Computed values

| Crystal | System | Theory | Remark | Initial-state contribution to the O 1s binding energy shift from the average over O atoms in the defect-free film [eV] | Initial-state O 1s core-level shift (CLS) from the same atom's binding energy in the pristine structure [eV] |
|---|---|---|---|---|---|
| low-density amorphous structure of InGaZnO4 at 4.75 grams per cubic centimetre | O atom (bonded to 1 In and 2 Ga; 3.32 Å from the defect) at an O vacancy (charge +2; the missing O was bonded to 3 In and 1 Ga; nearest metals In at 2.4 Å, In at 2.6 Å, Ga at 2.7 Å, In at 3.0 Å and Zn at 3.6 Å) | DFT (r2SCAN) | not checked against measurements; a learned potential made the glass; the structure isn't a minimum in HSE06; includes a lasting rearrangement of the glass; without the cell's charged background, about 0.2 eV higher per unit of positive charge; with the core hole its sign may differ | -0.10 | 0.08 |